Computed values

PBEsol on HSE06 geometries predicts that O on N's site next to Zr on Al's site in wurtzite AlN (P63mc) (charge +1, spin 1/2, about Cs symmetry, nucleus: Al with 4 N at 1.86 to 1.90 Å, 3.19 Å from the atom with the most spin, mean of 2 alike) (remark: the isotropic part lacks core polarization) has an isotropic component of the aluminum-27 hyperfine interaction of 15.5 MHz and a b(²⁷Al) = (A_∥ − A_iso)/2 of 1.20 MHz.